First-principles data

| compound | case | functional | remark | result |
|---|---|---|---|---|
| amorphous indium gallium zinc oxide with an atomic ratio of In:Ga:Zn = 2:3:1 | O atom (bonded to 3 In and 1 Ga at 2.11 to 2.22 Å), defect-free, quenched sample 3 | r²SCAN | such values missed their lab check; a learned potential made the glass; the sign means little, as η is near 1 | ¹⁷O C_Q -2.29 MHz; η (EFG) 0.97 |
| regular O atom near the interface of Al2O3 on cation-terminated In0.5Ga0.5As(001) | 1.0 Å into the amorphous Al2O3 from interface 1, the upper cation-terminated (001) face of In0.5Ga0.5As against Al2O3, total charge +1, reaction: H in a bond of the channel → H on the interface's O | HISS | one path at one site in one model; not checked against measurements | forward barrier height 0.49 eV; activation energy of the reverse reaction 1.64 eV; energy of the final state relative to the initial state -1.15 eV |